Calculated properties

crystal & symmetry & theory & result \\
\hline
NbV$_3$Mo$_2$Si$_2$ & Pmm2 & r2SCAN & mean separation ⟨d⟩ between niobium and its 14 closest neighbors 2.811 Å \\
Ta$_2$Ti$_3$NbW$_8$Cr$_2$ & Pm & r2SCAN & mean separation ⟨d⟩ between niobium and its 14 closest neighbors 2.944 Å; mean separation ⟨d⟩ between titanium and its 14 closest neighbors 2.933 Å \\